First-principles data

compound; space group; functional; colour CIELAB (L*); colour CIELAB (a*); colour CIELAB (b*); colour CIELAB (C*)
HfZrAl2; Amm2; DFT (r2SCAN); 74; 2; 3; 3
orthorhombic Ni₄Pt₃; Immm; DFT (r2SCAN); 87; 0.00; 4; 4